## AlCu2AuMg4 (C2/m)
MS-B86bl results
electronic density of states near the Fermi level (within about 0.2 eV): 0.278 states/eV per atom

## In2NaAgS4 (I-42m)
PET-OMat-S (machine-learned potential) results
elastic stiffness c44: 17.77 GPa
Poisson's ratio ν_H in the Hill approximation: 0.349
v_L (polycrystal): 4.011 km/s
speed of sound (shear waves, polycrystal): 1.932 km/s
Debye temperature from elastic constants: 217.8 K

## Ga3FeSc3Ge2 (P-62m), -2% (10-10) biaxial strain
PBEsol results
atomic volume: 16 Å³/atom

## AgZnSb (P63mc)
PBEsol results
atomic volume: 21 Å³/atom